Calculated properties

## Ti4Ni4In2BiSb (space group I-4), -0.5% biaxial strain in the (001) plane
HSE06 hybrid DFT results
volume: 17.2 A^3/atom

## gamma′-AlNi$_3$ (space group No. 221), under uniaxial strain of +2% in the [001] direction
DFT-LDA results
volume: 10.5 A^3/atom

## AlPS3 (space group C2/m)
PET-OMAD-S+D3(BJ) (machine-learned potential) results
volume: 20.2 A^3/atom

## CaMgAgAlS4 (space group I-4)
r²SCAN+D3(BJ) results
volume: 23.4 A^3/atom